According to PBEsol + transition-state theory with r2SCAN vibrations, the Ni adatom on Ni/Si-terminated fluorite NiSi2(110) (bulk-truncated surface) (remark: the same calculation in r2SCAN missed its lab check on pure metals' adatoms; which defect holds an off-stoichiometry is unsure; a lower path may exist; this ideal face wouldn't be stable in equilibrium) has a log10 surface mass diffusivity δD [cm³/s], stoichiometric crystal, across [-110], 100 °C of -43.1, a log10 surface mass diffusivity δD [cm³/s], stoichiometric crystal, across [-110], 300 °C of -30.9 and a log10 surface mass diffusivity δD [cm³/s], stoichiometric crystal, across [-110], 400 °C of -27.5.
According to optB88-vdW//rev-vdW-DF2, Ni(CH3N(CH3)CH2C(CH3)O)* → Ni* + CH3N(CH3)CH2C(CH3)O* on Ni(111) (remark: the same calculation in rev-vdW-DF2 missed its lab check; close to its periodic image, so may depend on the cell's size) has an activation energy from the adsorbed reactant of 0.71 eV.
At the LAK on r2SCAN geometries level, a Zn atom (bonded to 4 O; 3.73 Å from the defect) at interstitial H (charge -1; as a hydroxyl; nearest metals Zn at 2.4 Å, Zn at 2.4 Å, Zn at 2.5 Å, In at 2.7 Å and Ga at 2.8 Å) in amorphous-phase InGaZnO4 (remark: such values missed their lab check; a learned potential made the glass; metals trap two of the electrons, and in HSE06 such forms are almost never as stable as charge +1; includes a lasting rearrangement of the glass) shows a zinc-67 quadrupolar coupling C_Q of 23.6 MHz.
According to ωB97M-V//ωB97X-D3(BJ), the gas-phase dissociative ionization e⁻ + HfCl4(thf) → HfCl4⁺ + THF + 2 e⁻ (thf: tetrahydrofuran) (remark: not checked against measurements) has a thermochemical threshold at 0 K of 12.42 eV.
At the r2SCAN+rVV10 level, Mg/Nb co-substituted wurtzite GaN with cation-site fractions of 25% Mg and 12.5% Nb (zero pressure, one Ga30Mg12Nb6N48 SQS) shows a volumetric mass density of 5.207 g/cm^3, an effective polar phonon frequency perpendicular to the c axis of 523 cm^-1 and an effective IR-active phonon frequency for E ∥ c of 479 cm^-1.
According to PBE0-D3(BJ)/SMD//B3LYP-D4, H3PO4-assisted hydrolysis of the Si–N bond in the silicon nitride cluster model Si(NH2)2(OH)-NHSiH3 in aqueous solution (3 additional explicit water molecules, 1 M etchant, associative mechanism) (remark: this method missed its lab check; the vibrations don't confirm a saddle) has a G_rel of the 1st TS (forming Si–O bond, 25 °C, zero at separated reactants) of 9.5 kJ mol⁻¹.
According to r2SCAN + SOC + Boltzmann transport with a constant mean free path, Hf2 Pt3 (I4/mmm) (relaxed using the r2SCAN functional) (remark: not checked against measurements; the lattice has imaginary phonons at 295 K in one or more functionals) has a [ρ(B) − ρ(0)]/ρ(0) (orbital, B ⊥ J, mean of three axes, Bλ = 100 T nm) of 0.88 %, a [ρ(B) − ρ(0)]/ρ(0) (orbital, B ⊥ J, mean of three axes, Bλ = 1000 T nm) of 34 %, an orbital LMR at B × MFP = 100 T nm (mean of three axes) of 0.25 % and an orbital LMR at B × MFP = 1000 T nm (mean of three axes) of 10 %.
According to ωB97X-D3(BJ), gaseous SiPh(OMe)2 (name: dimethoxo(phenyl)silicon) has a Si–C distance (center to ligand) of 1.861 Å, a Si–O distance (center to ligand) of 1.650 Å, an angle subtended at Si by C and O of 106 deg and a θ(O–Si–O) of 114 deg.
At the ωB97M-V//ωB97X-D3(BJ) level, the gas-phase dissociation SiF4(thf)⁻ (in loosely held pieces) → SiF3(thf)⁻ (as loosely held pieces) + F (thf: tetrahydrofuran) (remark: not checked against measurements; the ion is at best metastable; a dipole-bound anion wouldn't show in this basis) shows a ΔE of dissociation at 0 K of 4.09 eV.
At the HSE06 (partly with r2SCAN force constants) + T-matrix and Boltzmann transport level, Ga on the B site (Ga_{B}) in c-boron nitride (defect conc. 1E20/cm³, charge 0) (remark: the same calculation in r2SCAN missed its lab check) shows an average phonon-defect scattering rate at 3 THz due to force-constant changes only of 0.041 ns⁻¹, an average phonon-defect scattering rate at 4 THz due to force-constant changes only of 0.13 ns⁻¹, an average phonon-defect scattering rate at 6 THz due to force-constant changes only of 0.81 ns⁻¹, an average phonon-defect scattering rate at 8 THz due to force-constant changes only of 3.5 ns⁻¹, an average phonon-defect scattering rate at 12 THz due to force-constant changes only of 45 ns⁻¹ and an average phonon-defect scattering rate at 16 THz due to force-constant changes only of 100 ns⁻¹.
At the ωB97X-D3(BJ) level, gaseous Mo(OSi(OSiH3)3)(OH)Br2 shows a permanent dipole moment of 4.13 D.
At the r2SCAN-D4//ωB97X-D3(BJ) level, gaseous Si(CF3)⁻ (triplet, anion of: (trifluoromethyl)silicon) (remark: the singlet is spin-contaminated, so the true gap is probably about twice this) shows an electronic energy of the singlet state with respect to the triplet state of 0.18 eV.
According to RPBE, a single molybdenum atom on the (100) face of silver (remark: the same calculation in r2SCAN+rVV10 missed its lab check on barriers) has an activation energy for adatom hopping along the easiest direction of 0.457 eV and an exchange-mechanism migration barrier of the adatom at the surface of 0.423 eV.
According to r2SCAN+rVV10, initially bare Ru(0001), after adsorbing 7.9 O per nm² (0.76 nm² cell) has a mean Bader charge (added O bonded to 3 Ru, in an hcp hollow) of -0.86 e and a mean O-Ru bond length (added O bonded to 3 Ru, in an hcp hollow) of 1.986 Å.
At the HSE level, Hf on the Al site (Hf_{Al}) in 2H-aluminum nitride (minimum-energy configuration at every charge state) (remark: not checked against measurements) shows a defect relaxation volume for q = 0 of 9.5 Å3, a biaxial strain coefficient of the formation energy, (001) plane, tensile strain positive, charge state q = 0 of -206 meV/%, a rate of change of the formation energy with uniaxial-stress tensile strain along [100], q = 0, lowest value over orientations of -78 meV/% and a strain sensitivity of the defect formation energy under [100] uniaxial tensile stress, signed maximum over orientations (q = 0) of -64 meV/%.
According to r²SCAN, an O atom (bonded to 3 In and 1 Zn; 3.87 Å from the defect) at interstitial H (charge -1; as H on metal; nearest metals In at 1.8 Å, Ga at 2.4 Å, Zn at 2.6 Å, Zn at 2.7 Å and Ga at 3.3 Å) in amorphous In-Ga-Zn oxide (In:Ga:Zn = 1:1:4) (remark: not checked against measurements; a learned potential made the glass; usually not the lowest form at this charge; without the cell's charged background, about 0.2 eV higher per unit of positive charge; with the core hole its sign may differ) has an initial-state O 1s binding energy relative to the average for oxygen in the defect-free film of 0.05 eV and a change in the atom's initial-state O 1s binding energy on introducing the defect of 0.03 eV.